Computed values

Crystal, Symmetry, Case, Functional, Result
GaInO6Sc2, "R3, #146", -, DFT-PBEsol, Hill-averaged shear modulus GH 76.44 GPa; aggregate Young's modulus Y (VRH) 201.5 GPa; elastic constant C11 315.5 GPa; elastic constant C12 156.8 GPa; elastic constant C13 121.0 GPa
As2CaCoNi, "I-4m2, #119", -1% (110) biaxial strain, DFT-PBEsol, density of electronic states g(E) within roughly 0.2 eV on either side of the Fermi level 0.768 states/eV per atom; spin polarization around the Fermi energy -29.35 %; max. atomic spin moment ms 0.579 μB; total energy per atom referenced to zero strain 0.855 meV per atom; mean in-plane stress σ∥ (positive = tensile) -0.924 GPa